We ran r2SCAN+rVV10 on ferroelectric t-PbTiO3(001) (P4mm) between (001)-oriented platinum plates with no voltage across them (13 cation planes thick, ending in PbO, fcc Pt strained to fit the film, abrupt single-domain model, at the interface that the polarization points toward) (remark: not checked against measurements) and found that its interfacial Pb–Pt contact density (Pb in the film, Pt in the electrode) is 6.6 per nm², its smallest interatomic separation between film-side Pb and electrode-side Pt is 2.66 Å and its mean contact distance between the film's lead and the electrode's platinum atoms is 2.66 Å.